Calculated properties

r²SCAN+rVV10 run on amorphous HfO2 with 6.7 OH per nm², reaction GeCl4 → GeCl3* + Cl*, 1.19 nm² cell (remark: one patch of a glass that a learned potential made) finished: transition-state Bader charge of the reacting Hf atom = 2.69 e, transition-state Bader charge of the reacting O atom = -1.25 e, transition-state Bader charge of the reacting Ge atom = 2.19 e, transition-state Bader charge of the reacting Cl atom = -0.75 e